Calculations on the etch step (*O)3Si(OH) + HF(g) + NH3(g) → (*O)3SiF + H2O(g) + NH3(g) (HF replacing OH, with NH3 as the proton's relay) on amorphous SiO2 surface with 1.4 free OH/nm² (initial coordination shell of the reacting Si: 4 O at 1.62, 1.64, 1.64 and 1.66 Å, scissile bond 1.62 Å, supercell area 1.45 nm²) with RPBE//r2SCAN+rVV10 (remark: r2SCAN+rVV10 missed its lab check on barriers; a higher saddle may lie on the way; a lower path may exist; one patch of a glass that a learned potential made; one site of one small amorphous model; other bonds change too; the barrier may be largely the molecule's release from another site; the saddle covers only part of the step; the surface is metastable, as it has a lower form) yield an activation energy Ea with respect to the adsorbed reactant state of 1.17 eV, an E(TS) − E(separated reactants) of 0.03 eV and an overall activation barrier including desorption (largest uphill energy difference from any state to a later one) of 1.21 eV.
Calculations on the reaction Ge-H* + SiH2Cl2 → Ge-Cl* + SiH3Cl (ligand's swap with surface hydrogen) on Ge(100)-(2×1)-H with singly H-terminated dimer atoms (1.28 nm² surface cell) with HSE06-D3(BJ)//r2SCAN+rVV10 (remark: not checked against measurements) yield an energy barrier measured from the adsorbed state of 1.33 eV, an apparent activation energy (TS relative to the separated reactants) of 0.90 eV, an Eb,rev referenced to the adsorbed products of 1.17 eV and an overall barrier height, largest energy difference between any state and a later, higher one, counting desorption of 1.33 eV.